* MgCd3Te4 (P-43m, no. 215), Cu incorporated on the Cd sublattice, 1 of 12 replaced: DD-r2SCANH (remark: doubtful) net spin moment of the cell 1 μB, largest spin moment on one atom 0.230 μB
* CsLuTe2 (P63/mmc), Zr substituting for Lu, 1 in 8: r2SCAN meta-GGA net spin moment of the cell 1 μB, largest spin moment on one atom 0.601 μB
* CsKPdH4 (I-4m2), neutral H vacancy, 56-atom cell: EV93 net spin moment of the cell 1.006 μB, largest spin moment on one atom 0.344 μB
* lithium indium tungstate (LiInW2O8) (C2/c, no. 15), P incorporated on the O sublattice (site 4 of 4), 1 of 32 replaced: r2SCAN meta-GGA net spin moment of the cell 1 μB, largest spin moment on one atom 0.443 μB
* MnPd14Ga (P4/mmm, no. 123), Cd incorporated on the Pd sublattice (site 2 of 5), 1 of 28 replaced: v2-sregTM (remark: doubtful) net spin moment of the cell 11.78 μB
* Sc7CoBr12 (R-3), Hf substituting for Sc (next to 5 Br and 1 Co), 7.14% Hf: DFT-LDA net spin moment of the cell 1 μB, largest spin moment on one atom 0.372 μB
* Mn2CoAl (F-43m, no. 216), Au incorporated on the Al sublattice, doped with 12.5% gold: r2SCAN meta-GGA (remark: doubtful: the run may have ended in a false, metastable or unconverged electronic or spin state) net spin moment of the cell 62 μB, largest spin moment on one atom 3.611 μB
* ZrBr2I2 (P-1, no. 2), Ta incorporated on the Zr sublattice, 1 of 6 replaced: r2SCAN+D3(BJ) net spin moment of the cell 1 μB, largest spin moment on one atom 0.635 μB
* Ba2LaRuO6 (P-1, no. 2), Mn incorporated on the Ru sublattice, 1 of 4 replaced: r2SCAN meta-GGA (remark: not the ground state) net spin moment of the cell 11 μB, largest spin moment on one atom 2.698 μB
* MgZn7O8 (I-4m2), Cu substituting for Zn (site 2 of 2), 1 in 14: GAM net spin moment of the cell 0.999 μB, largest spin moment on one atom 0.512 μB
* IrCoCu2Al6 (P3m1, no. 156), neutral Co-on-Al antisite (next to 6 Al, 3 Co and 3 Cu), 40-atom simulation cell: r2SCAN meta-GGA (remark: doubtful) net spin moment of the cell 2.748 μB
* La2ScFeO6 (P-1, no. 2), neutral vacant La site, 30-atom simulation cell: PBEsol+U (remark: not the ground state) net spin moment of the cell 12 μB, largest spin moment on one atom 4.112 μB
* Ba3Hf2VO9 (P-3m1), neutral V interstitial, 30-atom cell: HSE06 hybrid DFT net spin moment of the cell 7 μB, largest spin moment on one atom 2.130 μB
* CuRhF6 (R-3, no. 148), neutral Rh-on-Cu antisite, 32-atom simulation cell: AM05 net spin moment of the cell 6 μB, largest spin moment on one atom 0.678 μB
* potassium hexafluoropalladate(IV) (K2PdF6) (P-3m1, no. 164), neutral vacant F site, 27-atom simulation cell: PBEsol+SOC net spin moment of the cell 0.991 μB, largest spin moment on one atom 0.584 μB, largest orbital moment on one atom, in size 0.115 μB
* stannite Cu2CdSiTe4, Mo incorporated on the Cu sublattice, 1 of 8 replaced: r2SCAN+D3(BJ) (remark: doubtful: the moment doesn't fit the electron count, so bands are partly filled on this k-mesh) net spin moment of the cell 0.748 μB, largest spin moment on one atom 0.414 μB
* Fr3Cu3As2 (R-3m), C substituting for As, 1 in 8: r2SCAN meta-GGA net spin moment of the cell 1 μB, largest spin moment on one atom 0.254 μB
* stannite Cu2HgGeS4, Na incorporated on the Ge sublattice, 1 of 4 replaced: DFT (PBEsol) (remark: doubtful) net spin moment of the cell 1.009 μB
* wurtzite-stannite MgCu2SiS4, Na incorporated on the Mg sublattice, 1 of 4 replaced: r2SCAN meta-GGA (remark: doubtful: the moment doesn't fit the electron count, so bands are partly filled on this k-mesh) net spin moment of the cell 0.845 μB, largest spin moment on one atom 0.069 μB
* silica (SiO2) (C2/c, no. 15), Br incorporated on the O sublattice (site 1 of 3), doped with 4.17% bromine: DFT (PBEsol) net spin moment of the cell 1 μB, largest spin moment on one atom 0.131 μB
* MgCd4Se5 (I-4), Sb substituting for Se (next to 4 Cd), 1 in 15: DFT (PBEsol) net spin moment of the cell 0.917 μB, largest spin moment on one atom 0.218 μB
* Hg2ZnSTe2 (P3m1), Li substituting for Hg (next to 4 Te), 1 in 8: DFT (PBEsol) (remark: doubtful: the moment doesn't fit the electron count, so bands are partly filled on this k-mesh) net spin moment of the cell 0.589 μB, largest spin moment on one atom 0.085 μB
* nickel orthosilicate spinel, Nb incorporated on the Ni sublattice, 1 of 8 replaced: vdW-DF net spin moment of the cell 12.97 μB, largest spin moment on one atom 1.528 μB
* Rb3OI (Pm-3m), S substituting for I, 1 in 8: r2SCAN meta-GGA net spin moment of the cell 1 μB, largest spin moment on one atom 0.138 μB